{"compound": "tetragonal barium dioxide", "method": "r2SCAN", "r2SCAN-calculated ε_inf": 3.36}
{"compound": "ordered Cs₀.₅Rb₀.₅SH", "space_group": "No. 87", "method": "r²SCAN+rVV10", "formation energy from the elements [eV/atom]": -0.94}
{"compound": "InPr₂Pt₂", "space_group": "No. 127", "system": "(201) face", "method": "r2SCAN", "surface energy per unit area [J m-2]": 0.97}
{"compound": "MgSc4S7", "space_group": "Cm", "method": "r²SCAN+rVV10", "formation energy from the elements [eV/atom]": -2.07}
{"compound": "AlSr₃Zn₃", "space_group": "No. 12", "method": "r2SCAN", "volume per atom [A^3/atom]": 28.3}
{"compound": "AgGaMg₂Se₄", "space_group": "No. 121", "method": "Boltzmann equation in r²SCAN+rVV10", "off-diagonal fraction κOD/κL at room temperature (BTE, r2SCAN) [%]": 4.04, "κph anisotropy ratio (max/min, 300 K, r2SCAN-BTE)": 1.07, "minimum principal component of κph(300 K) from the BTE at the r²SCAN level [W m-1 K-1]": 2.27, "r2SCAN Boltzmann-equation mean phonon linewidth relative to frequency at room temperature [%]": 1.98, "r2SCAN BTE lattice thermal conductivity at room temperature, averaged over x, y and z [W m-1 K-1]": 2.38}
{"compound": "In₅S₈Zn", "space_group": "No. 216", "system": "spin-orbit: if heavy", "method": "r2SCAN", "minimum over directions of the phonon-limited resistivity ρ at room temperature (r2SCAN, with SOC correction if any) [uOhm cm]": 72.28, "ratio of worst-direction to best-direction resistivity in r2SCAN, after any SOC correction": 1.00, "ρph(77 K) from Ziman's formula (r2SCAN, with any SOC correction) [uOhm cm]": 10.99, "r2SCAN phonon-limited temperature coefficient of resistivity α at room temperature with any correction for spin-orbit coupling [% per K]": 0.371, "r2SCAN Drude scattering time τ of electrons at room temperature, including any SOC correction [fs]": 8.0, "plasma energy ħω_p (r2SCAN) [eV]": 2.91}
{"compound": "InNaS₂", "space_group": "No. 122", "method": "phonons at Γ and the response to a field (r²SCAN+rVV10)", "static dielectric constant εs (AMSET input)": 7.6, "ħω_po [meV]": 35}